(110)-oriented Ni₂ScGe surface in Fm3̄m, no. 225
functional: the study of adsorption in HSE06 (starting from r2SCAN's structures)
O adsorption energy (HSE06): -1.897 eV

AuMg₃ in P6₃cm, no. 185
functional: r2SCAN
density ρ: 5.67 g/cm³
signed distance to the hull of all other phases (positive above): -37 meV per atom
cohesive energy Ec: 2.57 eV/atom
Fermi-level density of states: 0.28 per eV per atom